Calculated properties

Task: estimate the HISS result for cubic Pd-Cd compound Pd7Cd [Fm-3m].
Answer: density of electronic states g(E) within roughly 0.2 eV on either side of the Fermi level 1.013 states/eV per atom

Q: What does PET-OMat-S (machine-learned potential) give for tetragonal RbLi2PSe4 [I-42m]?
A: The second-order elastic constant C44 is 11.03 GPa, the highest zone-center phonon frequency of the computed cell is 405.9 cm-1, the Poisson's ratio ν_H in the Hill approximation is 0.282, the polycrystalline longitudinal sound velocity is 3.321 km/s, the transverse acoustic velocity v_T in polycrystalline form is 1.829 km/s and the Debye temperature (elastic) is 203.1 K.